DFT results

Q: What does optB88-vdW//r2SCAN+rVV10 give for (tert-butyl)phosphine adsorbed on Si(100)-(2×1), with one H on each dimer atom (1.18 nm² cell) (remark: not checked against measurements)?
A: The adsorption energy for molecular (undissociated) adsorption, negative if favourable is -0.45 eV.

Task: estimate the r2SCAN+rVV10 result for tetrakis(dimethylamido)zirconium adsorbed on amorphous Si3N4 with 4.3 NH2 and 4.3 NH per nm² (1.16 nm² cell) (remark: not checked against measurements; one patch of a glass that a learned potential made; the slab has a lower form).
Answer: adsorption energy for molecular (undissociated) adsorption, negative if favourable -1.21 eV

Task: estimate the rev-vdW-DF2//r2SCAN+rVV10 result for Mo(CO)6 adsorbed on a full inhibitor layer of butylphosphonic acid (bound by BuPO3H2 + OH* → PC4H10O3* + H2O; 5.4 per nm²) on non-crystalline Al2O3 with 7.2 surface OH groups per square nanometer (slab cell with a surface area of 1.11 nm²) (remark: not checked against measurements; one patch of a glass that a learned potential made; the reference layer relaxed to a lower form; the slab has a lower form).
Answer: adsorption energy for molecular (undissociated) adsorption, negative if favourable -0.40 eV

Task: estimate the optB88-vdW//r2SCAN+rVV10 result for tricarbonyl(1,3-cyclohexadiene)ruthenium adsorbed on a full inhibitor layer of trimethoxy(propyl)silane (bound by Si(nPr)(OMe)3 → SiC6H15O3* + ½ H2; 1.9 per nm²), less one molecule per cell, on bare Ru(0001) (1.57 nm² cell) (remark: not checked against measurements).
Answer: adsorption energy for molecular (undissociated) adsorption, negative if favourable -1.19 eV

Task: estimate the rev-vdW-DF2//r2SCAN+rVV10 result for MoO2Cl2 adsorbed on a full inhibitor layer of methanesulfonic acid (bound by MeSO3H + OH* → CH3SO3* + H2O; 3.4 per nm²) on non-crystalline SiO2 with 4.1 surface OH groups per square nanometer (slab cell with a surface area of 1.45 nm²) (remark: not checked against measurements; one patch of a glass that a learned potential made; the slab has a lower form).
Answer: adsorption energy for molecular (undissociated) adsorption, negative if favourable -0.46 eV

Q: What does rev-vdW-DF2//r2SCAN+rVV10 give for tricarbonyl(trimethylenemethane)ruthenium adsorbed on a full inhibitor layer of hexanethiol (bound by HexSH → C6H13S* + ½ H2; 5.6 per nm²), less one molecule per cell, on pristine TiN(100) (slab cell with a surface area of 1.78 nm²) (remark: not checked against measurements; its electronic state is in doubt)?
A: The adsorption energy for molecular (undissociated) adsorption, negative if favourable is -0.49 eV.

Task: estimate the optB88-vdW//r2SCAN+rVV10 result for methanethiol adsorbed on bare Cu(111) (0.88 nm² cell) (remark: not checked against measurements).
Answer: adsorption energy for molecular (undissociated) adsorption, negative if favourable -0.71 eV

Task: estimate the optB88-vdW//r2SCAN+rVV10 result for HfCl4 adsorbed on a full inhibitor layer of 1-hexene (bound by BuCHCH2 → C6H11* + ½ H2; 3.4 per nm²), less one molecule per cell, on bare W(110) (1.48 nm² cell) (remark: not checked against measurements; it binds more strongly between the inhibitors).
Answer: adsorption energy for molecular (undissociated) adsorption, negative if favourable -0.77 eV

Q: What does optB88-vdW//r2SCAN+rVV10 give for MoOCl4 adsorbed on a full inhibitor layer of butanal (bound by butanal → C4H7O* + ½ H2; 5.9 per nm²), less one molecule per cell, on clean (110) facet of Mo (slab cell with a surface area of 1.54 nm²) (remark: not checked against measurements; it binds more strongly between the inhibitors; the adsorbed precursor is ionized, so this holds only at about one per cell)?
A: The adsorption energy for molecular (undissociated) adsorption, negative if favourable is -1.81 eV.

Q: What does HSE06-D3(BJ)//r2SCAN+rVV10 give for HfCl4 adsorbed on a full inhibitor layer of acetic acid (bound by AcOH + OH* → C2H3O2* + H2O; 5.6 per nm²), less one molecule per cell, on Cu2O(100) slab with 5.6 bridge-bonded OH per nm² (native Cu oxide model) (slab cell with a surface area of 1.43 nm²) (remark: not checked against measurements; includes a rearrangement of the surface)?
A: The adsorption energy for molecular (undissociated) adsorption, negative if favourable is -1.71 eV.

Q: What does HSE06-D3(BJ)//r2SCAN+rVV10 give for H2 adsorbed on a full inhibitor layer of butanethiol (bound by BuSH + OH* → C4H9S* + H2O; 3.0 per nm²) on hydroxylated m-ZrO2(-111) slab carrying 4.5 bridging OH per nm² (slab cell with a surface area of 1.33 nm²) (remark: r2SCAN+rVV10 missed its lab check on layers' densities and losses; the reference surface relaxed to a lower form)?
A: The adsorption energy for molecular (undissociated) adsorption, negative if favourable is -0.10 eV.

Task: estimate the rev-vdW-DF2//r2SCAN+rVV10 result for (cyclopentadienyl)tris(dimethylamido)hafnium adsorbed on a full inhibitor layer of acetylacetone (enol) (bound by Hacac + OH* → C5H7O2* + H2O; 3.3 per nm²) on amorphous HfO2 with 6.7 OH per nm² (1.19 nm² cell) (remark: not checked against measurements; one patch of a glass that a learned potential made).
Answer: adsorption energy for molecular (undissociated) adsorption, negative if favourable -0.61 eV